Simulation summary

When β-TeO$_{3}$ is calculated with DD-r2SCANH with spin-orbit coupling, the excess of the smallest direct bandgap over the fundamental bandgap at the DD-r2SCANH level is 0.02 eV.